DFT results

formula; space group; case; theory; remark; hole effective mass m_h* harmonically averaged over directions [m_0]
scheelite-type silver(I) perrhenate; -; ε_biax = +3.6% in the (100) plane, all other strains zero; r2SCAN; doubtful; 2.505
InGa2P3; R3; at 3 GPa; TASK; -; 0.304
rhombohedral ordered Cd0.2Zn0.8O; R3m; -; PBE; doubtful: the gap is so narrow that the bands may be inverted; 0.298
Pb2SnZrO6; P4/mmm; -; PBEsol; doubtful; 1.624